First-principles data

## CoSrGe<sub>2</sub> (Cmcm, #63)
r2SCAN meta-GGA results
first-neighbor distance r(Co–Ge): 2.33 Å
first-neighbor distance r(Sr–Ge): 3.21 Å

## InCuLa<sub>2</sub>Se<sub>4</sub> (Cmcm, #63)
r2SCAN+rVV10 results
first-neighbor distance r(Cu–Se): 2.46 Å
first-neighbor distance r(La–Se): 2.92 Å
first-neighbor distance r(In–Se): 3.27 Å

## TiLi<sub>2</sub>Rb<sub>2</sub>S<sub>4</sub> (P4<sub>2</sub>/mcm, #132)
r2SCAN+rVV10 results
first-neighbor distance r(Ti–S): 2.26 Å
first-neighbor distance r(Li–S): 2.44 Å
first-neighbor distance r(Rb–S): 3.50 Å

## Cu<sub>9</sub>Ni<sub>4</sub>Sc<sub>11</sub> (Cmmm, #65)
r2SCAN meta-GGA results
first-neighbor distance r(Sc–Ni): 2.57 Å
first-neighbor distance r(Ni–Cu): 2.59 Å
Cu–Cu nearest-neighbor distance: 2.72 Å
first-neighbor distance r(Sc–Cu): 2.76 Å

## Zn<sub>2</sub>Rh<sub>2</sub>Mg (C2/m, #12)
r2SCAN meta-GGA results
Zn–Zn nearest-neighbor distance: 2.46 Å
first-neighbor distance r(Rh–Zn): 2.55 Å
first-neighbor distance r(Mg–Rh): 2.67 Å

## Sn<sub>4</sub>Ni (P4/mmm, #123)
r2SCAN meta-GGA results
first-neighbor distance r(Ni–Sn): 2.70 Å

## Cr<sub>2</sub>ScMnSe<sub>6</sub> (R3, #146)
r2SCAN meta-GGA results
first-neighbor distance r(Cr–Se): 2.53 Å
first-neighbor distance r(Mn–Se): 2.56 Å
first-neighbor distance r(Sc–Se): 2.66 Å

## KC<sub>4</sub>O<sub>2</sub>F<sub>2</sub> (P2/c, #13)
r2SCAN meta-GGA results
first-neighbor distance r(C–O): 1.25 Å
first-neighbor distance r(C–F): 1.34 Å
C–C nearest-neighbor distance: 1.38 Å
first-neighbor distance r(K–O): 2.70 Å

## FeScGe (I4/mmm, #139)
r2SCAN meta-GGA results
first-neighbor distance r(Fe–Ge): 2.56 Å
first-neighbor distance r(Sc–Ge): 2.74 Å

## MoTiBa<sub>2</sub>O<sub>6</sub> (I4/mmm, #139)
r2SCAN+U results
first-neighbor distance r(Ti–O): 1.97 Å
first-neighbor distance r(Mo–O): 2.02 Å
first-neighbor distance r(Ba–O): 2.84 Å

## AgHg2AlS4 (I-42m)
r2SCAN meta-GGA results
first-neighbor distance r(Al–S): 2.26 Å
first-neighbor distance r(Hg–S): 2.56 Å
first-neighbor distance r(Ag–S): 2.57 Å

## Zn<sub>3</sub>Au<sub>4</sub>Mn (P4/mmm, #123)
r2SCAN meta-GGA results
first-neighbor distance r(Au–Zn): 2.72 Å
first-neighbor distance r(Mn–Au): 2.78 Å

## Ba2CdBiAs (Cmc21)
r2SCAN+rVV10 results
first-neighbor distance r(Cd–As): 2.79 Å
first-neighbor distance r(Cd–Bi): 3.10 Å
first-neighbor distance r(Ba–As): 3.19 Å

## InNbOCl4 (C2)
r2SCAN+rVV10 results
first-neighbor distance r(Nb–O): 1.76 Å
first-neighbor distance r(Nb–Cl): 2.39 Å
first-neighbor distance r(In–Cl): 3.06 Å

## Rh<sub>5</sub>Ni<sub>4</sub> (I4/mmm, #139)
r2SCAN meta-GGA results
Ni–Ni nearest-neighbor distance: 2.53 Å
Rh–Rh nearest-neighbor distance: 2.57 Å

## V<sub>6</sub>O<sub>7</sub>F<sub>5</sub> (P1, #1)
r2SCAN+U results
first-neighbor distance r(V–O): 1.77 Å
first-neighbor distance r(V–F): 2.01 Å

## ZnRhNiFe (F-43m, #216)
r2SCAN meta-GGA results
first-neighbor distance r(Fe–Ni): 2.53 Å
first-neighbor distance r(Fe–Rh): 2.53 Å
first-neighbor distance r(Ni–Zn): 2.53 Å

## C26H28CoN6O8 (P-1)
r2SCAN+rVV10 results
first-neighbor distance r(Co–O): 2.07 Å

## Pa<sub>3</sub>CeO<sub>8</sub> (R-3m, #166)
r2SCAN meta-GGA results
first-neighbor distance r(Pa–O): 2.20 Å
first-neighbor distance r(Ce–O): 2.44 Å

## Pd<sub>4</sub>SrSb<sub>2</sub> (P4<sub>2</sub>/mnm, #136)
r2SCAN meta-GGA results
first-neighbor distance r(Pd–Sb): 2.68 Å
first-neighbor distance r(Sr–Sb): 3.25 Å

## AuK<sub>5</sub>O<sub>2</sub>Br<sub>2</sub> (Pbam, #55)
r2SCAN+rVV10 results
first-neighbor distance r(Au–O): 2.01 Å
first-neighbor distance r(K–O): 2.54 Å
first-neighbor distance r(K–Br): 3.33 Å

## Mo<sub>2</sub>Cs<sub>3</sub>O<sub>8</sub>H (C2/m, #12)
r2SCAN meta-GGA results
first-neighbor distance r(O–H): 1.21 Å
first-neighbor distance r(Mo–O): 1.75 Å
first-neighbor distance r(Cs–O): 3.06 Å

## Ag2Au9Zn4 (P-3m1)
r2SCAN meta-GGA results
first-neighbor distance r(Au–Zn): 2.57 Å
Au–Au nearest-neighbor distance: 2.80 Å
first-neighbor distance r(Ag–Au): 2.88 Å

## LaYGeSe (R3m)
r2SCAN+rVV10 results
first-neighbor distance r(Y–Ge): 2.92 Å
first-neighbor distance r(Y–Se): 2.99 Å
first-neighbor distance r(La–Ge): 3.00 Å

## Pd<sub>2</sub>Te<sub>3</sub> (R-3c, #167)
r2SCAN+rVV10 results
first-neighbor distance r(Pd–Te): 2.70 Å

## AgPdIrF6 (P42nm)
r2SCAN meta-GGA results
first-neighbor distance r(Ir–F): 2.00 Å
first-neighbor distance r(Pd–F): 2.22 Å
first-neighbor distance r(Ag–F): 2.31 Å

## La2MgZn (P4/mmm)
r2SCAN meta-GGA results
first-neighbor distance r(La–Zn): 3.23 Å
first-neighbor distance r(La–Mg): 3.48 Å

## SnK<sub>2</sub>Cl<sub>4</sub>F<sub>2</sub> (C2/m, #12)
r2SCAN+rVV10 results
first-neighbor distance r(Sn–F): 1.99 Å
first-neighbor distance r(Sn–Cl): 2.42 Å
first-neighbor distance r(K–F): 2.75 Å

## weberite Ca<sub>2</sub>Sb<sub>2</sub>O<sub>7</sub>
r2SCAN meta-GGA results
first-neighbor distance r(Sb–O): 1.96 Å
first-neighbor distance r(Ca–O): 2.24 Å

## AlPtFe (Cmcm, #63)
r2SCAN meta-GGA results
Fe–Fe nearest-neighbor distance: 2.57 Å
first-neighbor distance r(Pt–Al): 2.57 Å

## SrCu2Zn4 (I4/mmm)
r2SCAN meta-GGA results
Zn–Zn nearest-neighbor distance: 2.54 Å
Cu–Cu nearest-neighbor distance: 2.56 Å
first-neighbor distance r(Sr–Zn): 2.91 Å

## NbVB4 (P6/mmm)
r2SCAN meta-GGA results
B–B nearest-neighbor distance: 1.76 Å
first-neighbor distance r(V–B): 2.31 Å
first-neighbor distance r(Nb–B): 2.43 Å